Within r2SCAN on HSE06 geometries, S on P's site next to S on P's site in zinc-blende GaP [F-43m] (charge +1, spin 1/2, about C2v symmetry, nucleus: P with 4 Ga at 2.35 to 2.36 Å, 9.75 Å from the atom with the most spin, mean of 2 alike) (remark: this charge is never the stable one; rough, as it's sensitive to the k-mesh; the isotropic part lacks core polarization) is found to have an isotropic ³¹P hyperfine coupling a of 36.9 MHz and an axial ³¹P hyperfine coupling b (A∥ = a + 2b) of 1.05 MHz.